Simulation summary

r²SCAN gives rhombohedral RbSbSeTe (R3m) an electron band mass of 0.17 m_e.
HSEsol gives monoclinic MoRhCo (P2_1/m) a calculated band gap of 0.00 eV.
r²SCAN gives orthorhombic La2LuNiAl3Ge2 (Amm2) (uniaxially strained by +3% along [010]) a calculated band gap of 0.00 eV.
AM05 gives K2ZrPoO6 (Fm-3m) a ΔH_f of -1.81 eV/atom.
DFT-LDA gives triclinic ordered AgCd0.5Zn1.5GaS4 (P1) (at a pressure of 2 GPa) a calculated band gap of 1.54 eV.
BEEF-vdW predicts that Hf3WSi2C6 (P3m1) has a DOS near E_F (about ±0.4 eV) of 0.333 states/eV per atom.
HSE gives monoclinic Si3TeO8 (C2) a calculated min. direct gap of 5.558 eV and a hole effective mass m_h* harmonically averaged over directions of 2.338 m_e.
DFT-LDA predicts that C4H6N2Te3 (P21/c) has a hole effective mass m_h* harmonically averaged over directions of 1.496 m_e.